DFT results

Ca2YS3 (space group #164), +1.5% uniaxial strain along [0001] / r2SCAN / wavenumber of the lowest-lying optical phonon at the Brillouin zone centre (negative if imaginary) 116.9 cm⁻¹
α-NiS / HSE06 / wavenumber of the lowest-lying optical phonon at the Brillouin zone centre (negative if imaginary) 91.53 cm⁻¹